[BEEF-vdW] CdPb4Se4Te (space group I4/m) (remark: doubtful: the cell and its end members may not have kept one structure): energy of mixing from Pb4CdTe5 and Pb4CdSe5 in the I4/m structure = 9.647 meV/atom
[DFT-HSE06] Pb4CdTe2Se3 (space group Cm) (remark: doubtful: the cell and its end members may not have kept one structure): energy of mixing from Pb4CdTe5 and Pb4CdSe5 in the I4/m structure = 12.99 meV/atom